Computed values

At the PBEsol on HSE06 geometries level, a $\mathrm{Ti_{Zr}}$-$\mathrm{Ga_{Zr}}$ pair in monoclinic ZrO$_{2}$ (charge 0, spin 1/2, about C1 symmetry, nucleus: O with 1 Ga at 1.92 Å, 1 Ti at 2.02 Å and 1 Zr at 2.13 Å, 2.49 Å from the atom with the most spin) (remark: a lower, rearranged state exists) shows an isotropic ¹⁷O hyperfine constant A$_{iso}$ of -11.3 MHz, a ¹⁷O anisotropic HFCC A$_{aniso}$ (A∥ = A$_{iso}$ + 2A_aniso) of -12.2 MHz, an eQV_zz/h at the ¹⁷O nucleus of 3.78 MHz and a spin-up minus spin-down electron count in the atom's Voronoi cell of 0.077 electrons.
According to PBEsol on HSE06 geometries, the point defect $\mathrm{Co_{Hf}}$ in ordered Hf$_{0.5}$Zr$_{0.5}$O$_{2}$ (No. 7) (polar orthorhombic phase, Hf and Zr in alternate (001) planes, charge +1, spin 1, about C1 symmetry, nucleus: O with 1 Co at 1.89 Å, 1 Zr at 2.48 Å and 1 Hf at 2.55 Å, 1.89 Å from the atom with the most spin) (remark: a lower, rearranged state exists; the ground state is unsure; another electronic state than HSE06's) has an isotropic ¹⁷O hyperfine constant A$_{iso}$ of -14.2 MHz, a ¹⁷O anisotropic HFCC A$_{aniso}$ (A∥ = A$_{iso}$ + 2A_aniso) of -36.0 MHz, an eQV_zz/h at the ¹⁷O nucleus of -4.73 MHz and a spin-up minus spin-down electron count in the atom's Voronoi cell of 0.659 electrons.
At the HSE level, a $\mathrm{Y_{Hf}}$-$\mathrm{C_{O}}$ pair in HfO$_{2}$ (No. 29) (charge 0, spin 1/2, on the O site with 4 Hf at a mean 2.18 Å, about C1 symmetry, nucleus: O with 1 C at 1.44 Å and 4 Hf at 2.16 to 2.74 Å, 1.44 Å from the atom with the most spin) (remark: the electron may be partly the host's own) shows an isotropic ¹⁷O hyperfine constant A$_{iso}$ of -11.4 MHz, a ¹⁷O anisotropic HFCC A$_{aniso}$ (A∥ = A$_{iso}$ + 2A_aniso) of -18.0 MHz, an eQV_zz/h at the ¹⁷O nucleus of -7.79 MHz, a quadrupolar asymmetry parameter η$_{Q}$ of 0.11, a spin-up minus spin-down electron count in the atom's Voronoi cell of 0.101 electrons and a l = 0 projected spin population in the atom's PAW sphere of 0.002 electrons.
At the PBEsol on HSE06 geometries level, the point defect $\mathrm{Au_{Al}}$ in sapphire (Al$_{2}$O$_{3}$) (charge -1, spin 1/2, about C1 symmetry, nucleus: O with 3 Al at 1.82 to 1.95 Å and 1 Au at 2.28 Å, 2.28 Å from the atom with the most spin) shows an isotropic ¹⁷O hyperfine constant A$_{iso}$ of -42.6 MHz, a ¹⁷O anisotropic HFCC A$_{aniso}$ (A∥ = A$_{iso}$ + 2A_aniso) of -17.3 MHz, an eQV_zz/h at the ¹⁷O nucleus of 1.86 MHz and a spin-up minus spin-down electron count in the atom's Voronoi cell of 0.105 electrons.